First-principles data

| Crystal | Space group | Case | Method | Result |
|---|---|---|---|---|
| AsIn4P3 | Pm-3m | +2% uniaxial strain along [110] | PET-OMat-S (machine-learned potential) | min. optical phonon freq. at Γ (imag. as negative) 24.21 cm-1 |
| Ca2HgO2Cl2 | C2/m | - | PBEsol | min. optical phonon freq. at Γ (imag. as negative) 90.02 cm-1; average high-frequency dielectric constant 3.565; mean long-wavelength refractive index 1.888 |